Computed values

an O vacancy near the interface of amorphous Al2O3 on monolayer WSe2 (4.9 Å into the amorphous Al2O3 from interface 2, at a site bonded to 3 Al) was studied in r²SCAN+rVV10 (remark: one site in one model; shallow levels aren't counted; a lower structure may be missing), where its equilibrium charge state at EF = E_VBM of monolayer WSe₂ equals 2 e and its stable defect charge at EC − EF = 0 in 1L WSe₂ equals 0.00 e.